First-principles data

S1 Se1 Zn2 [P-4m2], biaxial ε∥ = +1%, (001) plane; HSE; computed band gap Eg 2.49 eV